First-principles data

- HfZrO4 in Pc, Sc on Hf's site next to a vacancy of O, polar orthorhombic phase, Hf and Zr in alternate (001) planes, charge +2, spin 1/2, on the O site with 2 Hf and 1 Zr at a mean 2.11 Å, about C1 symmetry, nucleus: O with 2 Zr at 2.02 to 2.30 Å and 1 Hf at 2.11 Å, 2.54 Å from the atom with the most spin: DD-PBE0 on HSE06 geometries ¹⁷O isotropic hyperfine coupling constant -15.5 MHz, anisotropic part b of the ¹⁷O hyperfine interaction (A∥ = a_iso + 2b) -20.1 MHz, net spin within the atom's Voronoi cell 0.118 electrons